We ran AM05 on orthorhombic BaSrMgZnSi₂ in Pmm2, #25 (superlattice, 1/1 stacking) (remark: doubtful: it includes the strain energy of another functional's geometry) and found that its formation enthalpy is -0.41 eV/atom.
We ran rMS-RPBEl on ScCuSi in P63/mmc and found that its density of states within about 0.4 eV of the Fermi energy is 0.454 states/eV per atom.
When orthorhombic SnGeSe₄ in P222₁, #17 (superlattice, 2/2 stacking) is calculated with DFT (PBEsol), the B0 is 15 GPa.
We ran DFT (r2SCAN) on tetragonal CuCd₅ in P4/mmm, #123 and found that its formation enthalpy is 0.06 eV/atom.